{"compound": "InGaZnO₄ with an amorphous structure", "system": "O atom (bonded to 1 Ga and 3 Zn; 2.64 Å from the defect) at interstitial H (charge -1; as H on metal; nearest metals Zn at 1.7 Å, Zn at 1.7 Å, Ga at 2.2 Å, In at 2.8 Å and In at 3.0 Å)", "method": "r²SCAN", "remark": "such values missed their lab check; a learned potential made the glass; usually not the lowest form at this charge", "quadrupole coupling C_Q of ¹⁷O [MHz]": 2.31, "field-gradient asymmetry η": 0.87}